Crystal  Space group  Method  Result
BaAl2Si2O8  P-3  GW (G₀W₀@r2SCAN)  computed minimum direct band gap 8.47 eV; QP weight at the VBM 0.81; quasiparticle weight at the conduction band minimum 0.88; computed E_g^SOC 8.27 eV; computed E_g^dir (with SOC) 8.46 eV
Tl₃AgBe₂F₈ (thallium silver beryllium fluoride)  P3̄m1, #164  HSE06  computed minimum direct band gap 4.98 eV; computed E_g^SOC 4.83 eV; computed E_g^dir (with SOC) 4.83 eV